First-principles data

Formula	System	Theory	Remark	ΔE (Pup state minus P_down state) [J/m^2]
tetragonal PbZr0.5Ti0.5O3(001) thin film (space group P4mm) with silver (001) top and bottom electrodes shorted together	16 cation planes thick, ending in (Zr,Ti)O2 below and PbO above, ordered alloy, fcc Ag strained to fit the film, single domain	PBEsol on r2SCAN+rVV10 geometries	not checked against measurements; an interface reacted	-1.04
a shorted capacitor of polar (Pca21) Hf0.5Zr0.5O2 (001) between O-ended RuO2(100) electrodes	8 cation planes thick, ordered alloy, rutile RuO2 strained to fit the film, abrupt single-domain model, polarization counted from cubic fluorite, with 1/2 H added for each outermost cation at its top interface	LDA on r2SCAN+rVV10 geometries	not checked against measurements; an electrode reconstructed; an energy is sensitive to spin	0.36
Pt(111)/wz-Al0.67Sc0.33N(0001)/Pt(111) heterostructure under short-circuit conditions	8 cation planes thick, ordered alloy with zigzag chains of the rarer cation, fcc Pt strained to fit the film, single domain, with 1/3 F added for each outermost cation at its top interface	PBEsol with a finer k-mesh on r2SCAN+rVV10 geometries	not checked against measurements; an interface reacted	-0.25